DFT results

(100)-oriented Pd₈SnAs₂ surface (P-1, No. 2), 4.5 Å film by DFT-HSE06 → work function φ 4.72 eV
MgMnTeSe (Pmm2, No. 25) by DFT (LDA) → magnetic moment per atom 1.25 μB/atom
Ta₃WSe₈, neutral vacancy on the Ta sublattice (V_Ta) (site 1 of 3) in a sheet, 36-atom cell by DFT-PBEsol → DOS near E_F (about ±0.4 eV) 0.495 states/eV per atom
Zr₃Ti₃GaSb₂ (P-62m, No. 189), substitutional Hf impurity at the Ti site (Hf_Ti), 16.7% Hf by DFT-HSE06 → DOS near E_F (about ±0.4 eV) 0.317 states/eV per atom
Mn (I-43m, No. 217), substitutional Zn (Zn_Mn) (site 3 of 4), 1 in 29 by DFT-r2SCAN (remark: doubtful) → DOS near E_F (about ±0.4 eV) 0.758 states/eV per atom, electron spin polarization in an energy window around E_F -8.51 %
wurtzite InAs (P63mc) by DFT-HSE06 → c33 115.4 GPa, c44 24.67 GPa, Poisson's ratio ν_H in the Hill approximation 0.282, aggregate compressional wave velocity V_P 4.192 km s⁻¹, transverse sound velocity v_t of the polycrystalline aggregate 2.309 km s⁻¹, elastic Debye temperature θ_D 250.9 K [expt.: InAs (F-43m): Poisson's ratio = 0.3, longitudinal speed of sound = 4.2 km/s, transverse speed of sound = 2.35 km/s; InAs (sphalerite, F-43m): Debye temperature = 249 K]
Y₃CuAl₅ (P-62m, No. 189) by PET-MAD-S 1.6 (machine-learned potential) → lowest ω_opt(Γ) (< 0 if imaginary) 113.0 cm-1
YGaSe₂ (R-3m, No. 166), neutral Se on the Ga site (Se_Ga), 28-atom cell by DFT-r2SCAN → theoretical largest eigenvalue gap in the neighborhood of the Fermi level 0.659 eV, theoretical E_LUMO − E_HOMO 0.000 eV
TiCuAl₂ (R-3m, No. 166) by EAM (force field) → volume per atom 15.9 Å³/atom
(10-11)-oriented RhPt surface (R-3m, No. 166), 4.7 Å film by DFT-HSE06 → DOS near E_F (about ±0.2 eV) 0.872 states/eV per atom
(10-10)-oriented La₃PdSn₃Ge₂ surface (P-62m, No. 189), 6.6 Å film by DFT-HSE06 → DOS near E_F (about ±0.2 eV) 0.471 states/eV per atom
BaPd2Sb2 (P4/nmm), (100) surface, 9.4 Å film by DFT-r2SCAN → nearest-neighbor distance averaged over all atoms 2.771 Å, film thickness measured between the outermost atomic centers 7.386 Å, closest atom–atom distance 2.598 Å
(110)-oriented MnRh₅In₄ surface (P4/mmm, No. 123), 8.9 Å film by DFT-PBEsol → specific surface energy 1.48 J m-2
(10-10)-oriented Sc₃Ir₂In₃ surface (P-62m, No. 189), 19.2 Å film by DFT-PBEsol → specific surface energy 1.69 J m-2
PbFCl-type EuOCl (P4/nmm, No. 129), substitutional N impurity at the O site (N_O), 1 in 8 by DFT-PBEsol → DOS near E_F (about ±0.4 eV) 1.712 states/eV per atom, electron spin polarization in an energy window around E_F 99.96 %, net spin magnetic moment per cell 47 Bohr magnetons, maximum spin magnetic moment on a single atom 6.105 Bohr magnetons
Pt5PdTe12 (C2/m) by r²SCAN+D3(BJ) → lattice constant a 6.916 Å, b-axis lattice constant 11.98 Å, lattice parameter c 11.50 Å
K₃BiAs₆Se₁₂ (P-3, No. 147), neutral H in an interstitial position (Hᵢ), 44-atom cell, from the pure elements by DFT-HSE06 (remark: doubtful: it includes the strain energy of another functional's geometry) → formation enthalpy 1.58 eV
Ta₄CoP (I422, No. 97) by DFT (LDA) → DOS near E_F (about ±0.4 eV) 0.689 states/eV per atom
V2CoNi2Si4 (P3m1) by MACE-MPA-0 (machine-learned potential) → lowest ω_opt(Γ) (< 0 if imaginary) 98.38 cm-1
(110)-oriented ZrNbMn₂ surface (Fm-3m, No. 225), 4.4 Å film by DFT-r2SCAN → specific surface energy 1.52 J m-2
Mo₂SSeTe₂ (C2/m, No. 12) by evGW0@r²SCAN → theoretical VBM–CBM gap 0.76 eV
(101)-oriented Tb₂O₂Te surface (I4/mmm, No. 139), 3.7 Å film by PBEsol+SOC → specific surface energy 0.83 J m-2
Sc₈Bi₃AsTe₄ (R-3m, No. 166), neutral Bi on the Te site (Bi_Te) (site 2 of 2), 32-atom cell, from the pure elements by r²SCAN+SOC (remark: doubtful: it includes the strain energy of another functional's geometry) → formation enthalpy 0.95 eV
(010)-oriented ordered In₀.₆Ga₀.₄P surface (Imm2, No. 44), 10.1 Å film by DFT-HSE06 → nearest-neighbor distance averaged over all atoms 2.428 Å, film thickness measured between the outermost atomic centers 8.276 Å, closest atom–atom distance 2.378 Å
Li₂NiCuO₄ (P2/m, No. 10) by DFT-HSE06 → DOS near E_F (about ±0.4 eV) 0.115 states/eV per atom
Cr4Rh4Ni5 (I4/m), (110) surface, 19.4 Å film by DFT-r2SCAN → nearest-neighbor distance averaged over all atoms 2.479 Å, film thickness measured between the outermost atomic centers 19.29 Å, closest atom–atom distance 2.441 Å
Sr₂Ni₂GeSi (P4mm, No. 99) by optPBE-vdW → volume per atom 23.8 Å³/atom
Ba3ScFe2O9 (P-3m1), neutral Ba vacancy (site 2 of 2), 30-atom cell by DFT-PBEsol → DOS near E_F (about ±0.4 eV) 0.278 states/eV per atom, electron spin polarization in an energy window around E_F -31.87 %, net spin magnetic moment per cell 12 Bohr magnetons, maximum spin magnetic moment on a single atom 2.161 Bohr magnetons
Ni3GaTe2, sheet by DFT-HSE06 → DOS near E_F (about ±0.4 eV) 0.406 states/eV per atom
SnAl2O4 (Ama2), neutral Al vacancy, 42-atom cell, from the pure elements by SevenNet-0 (machine-learned potential) → formation enthalpy 7.97 eV
Hf₂NiP (P2₁/m, No. 11) by DFT-PBEsol → DOS near E_F (about ±0.2 eV) 0.611 states/eV per atom
In₄TeSe₂S (Pm, No. 6), substitutional Pb impurity at the In site (Pb_In) (site 4 of 8), 1 in 16 by r²SCAN+D3(BJ) (remark: doubtful: the moment doesn't fit the electron count, so bands are partly filled on this k-mesh) → net spin magnetic moment per cell 0.778 Bohr magnetons, maximum spin magnetic moment on a single atom 0.102 Bohr magnetons